Computed values

1. CsCl-type NiAl(110) / Al-terminated θ-CuAl2(110) junction, listed from the bottom up, matched at 7:4 surface cells, strained by up to 2.6%, close-packed rows parallel: r2SCAN (remark: an idealized interface; a lower structure may exist) area-normalized net Bader charge of the bottom NiAl slab -0.6 e/nm², upper-CuAl2 net Bader charge per unit area 0.6 e/nm²